{"formula": "Ag₂CdGeSeTe₃", "sg": "Cm", "case": "+2% axial strain in the [100] direction", "xc": "vdW-DF-C09", "volume [Å³ per atom]": 31}
{"formula": "SrSc₂TiO₆", "sg": "P3̄m1", "xc": "PET-OMAD-S (machine-learned potential)", "volume [Å³ per atom]": 13}